compound	space group	case	functional	remark	surface energy [J/m²]
Co3Pd(100) slab	#44	6.4 Å thick layer	LDA	doubtful: it includes the strain energy of another functional's geometry	3.05